First-principles data

compound & symmetry & system & method & remark & result \\
\hline
(10-10)-oriented UCoSn surface & P-62m & 12.0 Å film & GGA-PBEsol & - & work function 3.29 eV \\
Mn3Pt & Pm-3m & (311) surface, 5.4 Å film & GGA-PBEsol & doubtful & mean distance to the nearest neighbour 2.492 Å; distance between the film's outermost nuclei 4.743 Å; shortest distance between two atoms 2.430 Å \\
Ti3VTe8 & R-3m & - & r²SCAN & - & density of states within about 0.4 eV of the Fermi level 0.481 states/eV per atom; spin polarisation near the Fermi level 36.51 %; largest spin moment on one atom 1.797 μB \\
(100)-oriented SrRh2As2 surface & P21/c & 8.4 Å film & r²SCAN & - & surface energy 0.82 J/m² \\
CaHgSn & - & (10-10) film, about 8 Å thick, with Ag for the outermost Hg & HISS+SOC & - & work function 4.49 eV \\
FePt2Ni8 & - & (100) film, about 12 Å thick (on the ordered crystal's own axes) & HSE12s & - & density of states within about 0.2 eV of the Fermi level 0.193 states/eV per atom; spin polarisation near the Fermi level 18.22 %; largest spin moment on one atom 3.400 μB \\
TaCu2Al & P4mm & gallium on the aluminum site, 1 in 8 & AM05 & - & density of states within about 0.4 eV of the Fermi level 0.380 states/eV per atom \\
(11-20)-oriented PdCu2Sn2 surface & P-6m2 & 4.4 Å film & optB88-vdW & doubtful: it includes the strain energy of another functional's geometry & surface energy 0.83 J/m² \\
Cu4SnSb & F-43m & Mg substituting for Sn, 1 in 4 & r²SCAN & - & lattice constant a 7.175 Å; mean distance from the doped site to its 16 nearest neighbours 2.948 Å; change in volume per atom -1.562 % \\
Ca2MnSnSe4 & P2/m & neutral missing calcium atom (site 2 of 2), 32-atom cell, from the pure elements & r²SCAN & - & defect formation energy 4.66 eV \\
Ni2Ge & P63/mmc & molybdenum on the germanium site, 16.7% Mo & HSE06 & - & density of states within about 0.4 eV of the Fermi level 0.369 states/eV per atom \\
(001)-oriented MnAu5Cu6 surface & Immm & 17.8 Å film & HSE06 & - & computed band gap 0.00 eV \\
(100)-oriented Pt6Ni2Al surface & C2/m & 8.1 Å film & r²SCAN+rVV10 & - & density of states within about 0.2 eV of the Fermi level 0.737 states/eV per atom; spin polarisation near the Fermi level -39.56 %; largest spin moment on one atom 1.182 μB \\
Sc3Co2Zn3 & P-62m & neutral zinc self-interstitial, 24-atom cell, from the pure elements & LDA & doubtful: it includes the strain energy of another functional's geometry & defect formation energy -0.42 eV \\
delafossite CuAlO2 & R-3m & arsenic on the oxygen site, 1 in 14 & r²SCAN & - & lattice constant a 2.894 Å; lattice constant c 17.52 Å; mean distance from the doped site to its 4 nearest neighbours 2.305 Å; change in volume per atom 7.035 % \\
(110)-oriented Sc2NiGa surface & P4/mmm & 9.1 Å film & r²SCAN+rVV10 & - & density of states within about 0.2 eV of the Fermi level 0.757 states/eV per atom \\
ThRuSi3 & I4mm & - & r²SCAN & - & lattice constant a 4.228 Å; lattice constant c 9.903 Å \\
ScO2 & C2/m & arsenic on the oxygen site (next to 4 Sc), 1 in 16 & MACE-MPA-0+D3(BJ) (machine-learned potential) & - & substitution energy 5.01 eV \\
GaAlB2N4 & P3m1 & Pb substituting for Ga (site 2 of 2), 25% Pb & PBEsol+SOC & doubtful & net spin moment of the cell 0.419 μB; largest spin moment on one atom 0.103 μB; largest orbital moment on one atom, in size 0.000 μB \\
GeSi9C2 & Pmm2 & P substituting for Si (site 2 of 9), 1 in 36 & LDA & - & density of states within about 0.4 eV of the Fermi level 0.114 states/eV per atom \\
TiPd14Sn & P4/mmm & neutral Pd vacancy (site 1 of 5), 32-atom cell, from the pure elements & optPBE-vdW & doubtful: it includes the strain energy of another functional's geometry & defect formation energy 1.20 eV \\
Ca2PtAu & P4/mmm & (110) surface, 12.4 Å film & LDA & - & work function 3.24 eV \\
(110)-oriented rock-salt SrS surface & - & 4.2 Å film & GGA-PBEsol & - & electron affinity 1.89 eV \\
MgNi5As2 & C2/m & - & r²SCAN & - & density of states within about 0.4 eV of the Fermi level 0.606 states/eV per atom \\